{"formula": "ordered Na2Se0.8S0.2", "sg": "I4/m", "xc": "r2SCAN+rVV10", "ΔE_hull [meV per atom]": 2, "cohesion energy [eV per atom]": 2.94, "density [g/cm3]": 2.56}
{"formula": "Sc2Ru4Ga3", "sg": "C2/m", "xc": "r²SCAN", "DOS at the Fermi level [per eV per atom]": 0.35}
{"formula": "MgNi2Al2", "sg": "P4/mbm", "xc": "r²SCAN", "magnesium electric field gradient (V_zz) [×10²¹ V/m²]": 2.75, "η of the EFG at Mg": 0.00, "Mg NQCC (absolute value) [MHz]": 13.2, "max. NQR freq. (Mg) [MHz]": 3.97, "nickel electric field gradient (V_zz) [×10²¹ V/m²]": -2.14, "η of the EFG at Ni": 0.53}
{"formula": "CsNpTaO6", "sg": "Imma", "xc": "r²SCAN", "magnetization M [μB per atom]": 0.00}
{"formula": "Fe2NiRh5", "sg": "I4/mmm", "xc": "r²SCAN", "minimum Fe–Rh interatomic distance [angstrom]": 2.64, "minimum Ni–Rh interatomic distance [angstrom]": 2.64, "NN Rh–Rh separation [angstrom]": 2.64}
{"formula": "RbTlIrF6", "sg": "P-31c", "xc": "r²SCAN", "minimum Ir–F interatomic distance [angstrom]": 1.95, "minimum Tl–F interatomic distance [angstrom]": 2.77, "minimum Rb–F interatomic distance [angstrom]": 2.88}
{"formula": "BaYMnSe4", "sg": "P-1", "xc": "r2SCAN+rVV10", "conduction-band effective mass along a [mₑ]": 0.11, "electron effective mass at 4° from the b axis [mₑ]": 6.4, "effective electron mass at 3° to the ab-plane normal [mₑ]": 43}
{"formula": "La3Ni2Ga3", "sg": "P-62m", "xc": "r²SCAN", "absorption cross section per unit volume of a small sphere in water from 400 to 700 nm [μm²/μm³]": 17, "absorption cross section per unit volume of a small sphere in water from 700 to 1350 nm [μm²/μm³]": 4.0}
{"formula": "Li4Pt", "sg": "I4/m", "xc": "r²SCAN", "real part of the dielectric function at 633 nm": -12, "imaginary dielectric function ε_2(633 nm)": 8.0}
{"formula": "C14H20CoSi2", "sg": "P21", "xc": "r2SCAN+rVV10", "magnetization M [μB per atom]": 0.03}
{"formula": "LaPd2SnSb", "sg": "P4/nmm", "xc": "r²SCAN", "antimony 5p density of states at the Fermi energy per eV per antimony atom": 0.45}
{"formula": "K2PmHoTe4", "sg": "P2/m", "xc": "r2SCAN+rVV10", "electron density-of-states effective mass [mₑ]": 1.0, "N_c at room temperature [cm^-3]": 2.5e+19, "energy difference between the first and second conduction bands [eV]": 0.02, "effective mass of holes [mₑ]": 0.52, "hole DOS mass m_dh [mₑ]": 1.0, "effective valence band density of states (300 K) [cm^-3]": 2.5e+19}
{"formula": "K3Nd2SbTe6", "sg": "C2/m", "xc": "r2SCAN+rVV10", "enthalpy of formation [eV per atom]": -1.31}
{"formula": "LaCe3O4Br4", "sg": "Amm2", "xc": "r2SCAN+rVV10", "b-axis hole mass m_h,b [mₑ]": 24}
{"formula": "MoRh4Pt4", "sg": "I4/mmm", "xc": "r²SCAN", "molybdenum 4d density of states at the Fermi energy per eV per molybdenum atom": 0.38, "rhodium 4d density of states at the Fermi energy per eV per rhodium atom": 1.19, "platinum 5d density of states at the Fermi energy per eV per platinum atom": 0.68}
{"formula": "BaSnP", "sg": "P4/nmm", "xc": "r2SCAN+rVV10", "barium 5d density of states at the Fermi energy per eV per barium atom": 0.15, "tin 5s density of states at the Fermi energy per eV per tin atom": 0.046, "tin 5p density of states at the Fermi energy per eV per tin atom": 0.42, "phosphorus 3p density of states at the Fermi energy per eV per phosphorus atom": 0.37}
{"formula": "C10H8CdCl2N2", "sg": "C2/c", "xc": "r2SCAN+rVV10 shifted to the HSE06 gap", "threshold energy for direct absorption of 1 per micrometer [eV]": 3.86, "theoretical absorption edge offset above E_g [eV]": 0.12, "threshold energy for direct absorption of 10 per micrometer [eV]": 3.94, "absorption coefficient at 589 nm from direct transitions [per μm]": 0.00, "ideal solar cell efficiency η (thickness L = 0.5 μm, direct absorption) [%]": 0.2}
{"formula": "MgAg2Ga3", "sg": "Cmmm", "xc": "r²SCAN", "silver 4d density of states at the Fermi energy per eV per silver atom": 0.071, "gallium 4s density of states at the Fermi energy per eV per gallium atom": 0.14, "gallium 4p density of states at the Fermi energy per eV per gallium atom": 0.34}
{"formula": "Ho2FeGa8", "sg": "P4/mmm", "xc": "r²SCAN", "enthalpy of formation [eV per atom]": -0.45}
{"formula": "Rb4CePa3O12", "sg": "Im-3m", "xc": "r²SCAN", "theoretical band gap including spin-orbit coupling [eV]": 0.00}
{"formula": "Ni3PdN", "sg": "Cmmm", "xc": "r²SCAN", "avg. Bader charge (Ni) [e]": 0.51, "avg. Bader charge (Pd) [e]": -0.35, "avg. Bader charge (N) [e]": -1.17}
{"formula": "C8H24Cl2CuN4O8", "sg": "P-1", "xc": "r2SCAN+rVV10", "electron density-of-states effective mass [mₑ]": 10, "N_c at room temperature [cm^-3]": 7.9e+20, "energy separation to the next conduction band of the same spin [eV]": 3.05, "ΔE from CBM to opposite-spin CBM [eV]": 3.09, "effective mass of holes [mₑ]": 25, "hole DOS mass m_dh [mₑ]": 9.4}
{"formula": "BaYCuSe3", "sg": "P2_1/m", "xc": "r2SCAN+rVV10", "electron density-of-states effective mass [mₑ]": 1.3, "N_c at room temperature [cm^-3]": 3.7e+19, "energy difference between the first and second conduction bands [eV]": 0.51, "effective mass of holes [mₑ]": 1.3, "hole DOS mass m_dh [mₑ]": 2.8, "effective valence band density of states (300 K) [cm^-3]": 1.1e+20}
{"formula": "LaUZn2Sb2O2", "sg": "P4mm", "xc": "r²SCAN", "largest sphere-integrated spin magnetic moment [μB]": 2.26}